Computed values

r²SCAN predicts that CSY4 (P2/m) has a C44 of 44.6 GPa, a C55 of 21.7 GPa, a C66 of 24.9 GPa, a C15 of 11.1 GPa, a C25 of -6.0 GPa and a C35 of -16.1 GPa.

r²SCAN predicts that Al4CoRu3 (I4/mmm) has a C11 of 366 GPa, a C12 of 84.6 GPa, a C13 of 129 GPa, a C33 of 337 GPa, a C44 of 134 GPa and a C66 of 100 GPa.

r2SCAN+U gives triclinic nickel(II) metavanadate a C24 of -2.0 GPa, a C25 of 2.7 GPa, a C26 of -15.8 GPa, a C34 of 4.5 GPa, a C35 of -13.1 GPa and a C36 of -26.2 GPa.

r²SCAN predicts that FeNiSb4 (P2/m) has a C11 of 158 GPa, a C12 of 99.0 GPa, a C13 of 42.5 GPa, a C22 of 85.8 GPa, a C23 of 37.6 GPa and a C33 of 221 GPa.

r²SCAN gives Mo6Ti2V (C2/m) a C44 of 96.7 GPa, a C55 of 93.1 GPa, a C66 of 85.3 GPa, a C15 of -9.1 GPa, a C25 of 35.0 GPa and a C35 of -12.9 GPa.

r2SCAN+rVV10 predicts that Sc4GeTe4 (C2/m) has a C11 of 90.3 GPa, a C12 of 33.7 GPa, a C13 of 24.6 GPa, a C22 of 104 GPa, a C23 of 20.6 GPa and a C33 of 112 GPa.

r²SCAN gives Ca2Ge3InIr2 (Cm) a C46 of 2.9 GPa.

r²SCAN predicts that Zn4B6O12Se (I-43m) has a C11 of 293 GPa, a C12 of 140 GPa and a C44 of 98.5 GPa.

r2SCAN+U predicts that Rb2Ni(H2P2O7)2·2H2O (P-1) has a C44 of 11.9 GPa, a C55 of 7.3 GPa, a C66 of 9.1 GPa, a C14 of -0.1 GPa, a C15 of 2.6 GPa and a C16 of 7.3 GPa.

r²SCAN predicts that Al3Ba3Si2 (Cmcm) has a C44 of 31.1 GPa, a C55 of 39.8 GPa and a C66 of 26.4 GPa.

r²SCAN predicts that MoNb15 (Cmmm) has a C11 of 259 GPa, a C12 of 139 GPa, a C13 of 139 GPa, a C22 of 207 GPa, a C23 of 188 GPa and a C33 of 212 GPa.

r²SCAN gives MgIn5Ga4 (P4/mmm) (remark: elastically unstable) a C11 of 38.3 GPa, a C12 of 56.8 GPa, a C13 of 43.7 GPa, a C33 of 53.1 GPa, a C44 of 1.0 GPa and a C66 of 16.1 GPa.

r²SCAN gives Ga3Mn2 (P4/m) a C16 of 10.1 GPa.

r²SCAN gives Ir2La6O (P21/c) a C44 of 21.4 GPa, a C55 of 14.0 GPa, a C66 of 21.2 GPa, a C15 of 1.0 GPa, a C25 of -0.2 GPa and a C35 of -1.6 GPa.

r²SCAN gives FeScSi2Ti (C2/m) a C46 of -6.8 GPa.

r2SCAN+U+rVV10 gives iron(II) chloride (C2/m) a C11 of 76.1 GPa, a C12 of 22.2 GPa, a C13 of 10.4 GPa, a C22 of 84.5 GPa, a C23 of 9.8 GPa and a C33 of 27.3 GPa.

r²SCAN gives Ba2CaCu2 (P4/mbm) a C11 of 27.6 GPa, a C12 of 16.4 GPa, a C13 of 17.0 GPa, a C33 of 36.3 GPa, a C44 of 14.4 GPa and a C66 of 13.6 GPa.

r²SCAN predicts that Ag2Ca3P4Zn2 (P-3m1) has a C11 of 148 GPa, a C12 of 60.3 GPa, a C13 of 32.6 GPa, a C33 of 102 GPa, a C44 of 35.8 GPa and a C14 of -1.0 GPa.

r²SCAN gives CaO6PtSb (P-31c) a C11 of 243 GPa, a C12 of 130 GPa, a C13 of 70.9 GPa, a C33 of 106 GPa, a C44 of 50.8 GPa and a C15 of 12.2 GPa.

r²SCAN gives InLa3O3 (C2/m) a C11 of 122 GPa, a C12 of 63.7 GPa, a C13 of 49.5 GPa, a C22 of 135 GPa, a C23 of 50.8 GPa and a C33 of 112 GPa.

r²SCAN predicts that Co2Ni6Rh (C2/m) has a C46 of 7.7 GPa.

r²SCAN predicts that Ga5IrLa (P4/mmm) has a C11 of 182 GPa, a C12 of 37.0 GPa, a C13 of 55.3 GPa, a C33 of 168 GPa, a C44 of 54.9 GPa and a C66 of 43.8 GPa.

r2SCAN+rVV10 predicts that C14H12N4O3 (P-1) has a C11 of 33.9 GPa, a C12 of 6.7 GPa, a C13 of 8.1 GPa, a C22 of 18.0 GPa, a C23 of 13.0 GPa and a C33 of 30.3 GPa.

r2SCAN+U gives CaLaCoFeO6 (Pc) a C11 of 299 GPa, a C12 of 120 GPa, a C13 of 138 GPa, a C22 of 279 GPa, a C23 of 113 GPa and a C33 of 284 GPa.